{"formula": "rock-salt MgO", "case": "lithium-sodium pair (Li_Mg–Na_Mg), q = -1, S = 1/2, approximate Cs symmetry", "xc": "DD-PBE0 on HSE06 geometries", "remark": "HSE06, which gave the structure, may spread the hole too far", "spin population summed over all Li atoms [electrons]": 0.00, "spin population summed over all Mg atoms [electrons]": -0.01, "spin population summed over all Na atoms [electrons]": 0.00, "spin population summed over all O atoms [electrons]": 1.01}